DFT results

compound & symmetry & system & theory & remark & result \\
\hline
Cl$_{5}$CsSn$_{2}$ & #140 & free holes & r²SCAN + spin-orbit coupling & - & Seebeck coefficient at 300 K (doping 1e+18 per cm³) 686 μV/K; Seebeck coefficient at 300 K (doping 1e+19 per cm³) 487 μV/K; Seebeck coefficient at 300 K (doping 1e+20 per cm³) 290 μV/K; Seebeck coefficient at 300 K (doping 1e+21 per cm³) 105 μV/K \\
PdSiZr & #62 & n-type conduction & HSE06 + spin-orbit coupling & - & Seebeck coefficient at 300 K (doping 1e+18 per cm³) -9 μV/K; Seebeck coefficient at 300 K (doping 1e+19 per cm³) -10 μV/K; Seebeck coefficient at 300 K (doping 1e+20 per cm³) -22 μV/K; Seebeck coefficient at 300 K (doping 1e+21 per cm³) -21 μV/K \\
α-N$_{2}$SZr$_{2}$ & - & n-type conduction & r²SCAN + spin-orbit coupling & The undoped crystal's own electrons and holes change the coefficient by 10 μV/K or more up to 10¹⁸ per cm³ at 900 K, and the second set's often at heavier doping and lower temperature too. Those values hang on the gap, and on giving electrons and holes the same relaxation time. r2SCAN usually makes a gap too narrow. HSE06 gives these bands a gap of 1.42 eV & Seebeck coefficient at 300 K (doping 1e+18 per cm³) -455 μV/K; Seebeck coefficient at 300 K (doping 1e+19 per cm³) -261 μV/K; Seebeck coefficient at 300 K (doping 1e+20 per cm³) -97 μV/K; Seebeck coefficient at 300 K (doping 1e+21 per cm³) -24 μV/K \\
Li$_{6}$O$_{7}$Si$_{2}$ & #113 & free holes & HSE06 + spin-orbit coupling & The holes are so heavy that they may hop rather than move in bands, which the calculation assumes & Seebeck coefficient at 300 K (doping 1e+18 per cm³) 786 μV/K; Seebeck coefficient at 300 K (doping 1e+19 per cm³) 588 μV/K; Seebeck coefficient at 300 K (doping 1e+20 per cm³) 390 μV/K; Seebeck coefficient at 300 K (doping 1e+21 per cm³) 194 μV/K \\
Ag$_{3}$AsO$_{4}$ & #161 & n-type conduction & HSE06 + spin-orbit coupling & - & Seebeck coefficient at 300 K (doping 1e+18 per cm³) -365 μV/K; Seebeck coefficient at 300 K (doping 1e+19 per cm³) -178 μV/K; Seebeck coefficient at 300 K (doping 1e+20 per cm³) -51 μV/K \\
GeS & #11 & n-type conduction & HSE06 + spin-orbit coupling & - & Seebeck coefficient at 300 K (doping 1e+18 per cm³) -329 μV/K; Seebeck coefficient at 300 K (doping 1e+19 per cm³) -149 μV/K; Seebeck coefficient at 300 K (doping 1e+20 per cm³) -42 μV/K \\
C16H16I2O14Zn2 & C2 & holes & HSE06 + spin-orbit coupling & The holes are so heavy that they may hop rather than move in bands, which the calculation assumes & Seebeck coefficient at 300 K (doping 1e+18 per cm³) 671 μV/K; Seebeck coefficient at 300 K (doping 1e+19 per cm³) 473 μV/K; Seebeck coefficient at 300 K (doping 1e+20 per cm³) 274 μV/K; Seebeck coefficient at 300 K (doping 1e+21 per cm³) 68 μV/K \\
Ca4Bi2Te & I-42d & holes & r²SCAN + spin-orbit coupling & The undoped crystal's own electrons and holes change the coefficient by 10 μV/K or more up to 10¹⁸ per cm³ at 900 K, and the second set's often at heavier doping and lower temperature too. Those values hang on the gap, and on giving electrons and holes the same relaxation time. r2SCAN usually makes a gap too narrow. HSE06 gives these bands a gap of 1.19 eV & Seebeck coefficient at 300 K (doping 1e+18 per cm³) 322 μV/K; Seebeck coefficient at 300 K (doping 1e+19 per cm³) 158 μV/K; Seebeck coefficient at 300 K (doping 1e+20 per cm³) 67 μV/K \\
Cd2ZnTe3 & Cc & holes & HSE06 + spin-orbit coupling & - & Seebeck coefficient at 300 K (doping 1e+18 per cm³) 460 μV/K; Seebeck coefficient at 300 K (doping 1e+19 per cm³) 267 μV/K; Seebeck coefficient at 300 K (doping 1e+20 per cm³) 103 μV/K; Seebeck coefficient at 300 K (doping 1e+21 per cm³) 29 μV/K \\
Ge$_{3}$O$_{8}$Sn & #71 & free holes & r²SCAN + spin-orbit coupling & - & Seebeck coefficient at 300 K (doping 1e+18 per cm³) 538 μV/K; Seebeck coefficient at 300 K (doping 1e+19 per cm³) 341 μV/K; Seebeck coefficient at 300 K (doping 1e+20 per cm³) 159 μV/K; Seebeck coefficient at 300 K (doping 1e+21 per cm³) 47 μV/K \\
SnGeO4 & Cmmm & holes & r²SCAN + spin-orbit coupling & - & Seebeck coefficient at 300 K (doping 1e+18 per cm³) 540 μV/K; Seebeck coefficient at 300 K (doping 1e+19 per cm³) 343 μV/K; Seebeck coefficient at 300 K (doping 1e+20 per cm³) 161 μV/K; Seebeck coefficient at 300 K (doping 1e+21 per cm³) 48 μV/K \\
γ′-GaSe & - & n-type conduction & r²SCAN + spin-orbit coupling & - & Seebeck coefficient at 300 K (doping 1e+18 per cm³) -284 μV/K; Seebeck coefficient at 300 K (doping 1e+19 per cm³) -160 μV/K; Seebeck coefficient at 300 K (doping 1e+20 per cm³) -89 μV/K; Seebeck coefficient at 300 K (doping 1e+21 per cm³) -45 μV/K \\